Calculated properties

Q: What does DFT (r2SCAN) give for monoclinic Ca4HoO(BO3)3 in Cm, no. 8?
A: The lattice contribution to the thermal conductivity at 300 K, maximized over direction (Boltzmann equation, r2SCAN functional) is 2.02 W/mK.